## F occupying the oxygen site in underdense a-InGaZnO4 (ρ = 4.75 g cm⁻³), average over sites
HSE06 (relaxed in HSE06) results
remark: a learned potential made the glass; not checked against measurements; a lower hop is often missed; one hop doesn't show how mobile it is
lowest barrier to a single site-to-site hop of F, q = +1: 1.62 eV

## F on O's site in amorphous In-Ga-Zn oxide (In:Ga:Zn = 1:4:1), mean over sites
HSE06 results
remark: a learned potential made the glass; not checked against measurements; a lower hop is often missed; one hop doesn't show how mobile it is
lowest barrier to a single site-to-site hop of F, q = +1: 1.59 eV